DFT results

Crystal; Symmetry; Case; Theory; Remark; Formation energy E_f [eV]
orthorhombic TiIrSi; #62; neutral antisite Si on the Ti sublattice (Si(Ti)), 24-atom cell, from the pure elements; DFT-PBE; doubtful: it includes the strain energy of another functional's geometry; 3.3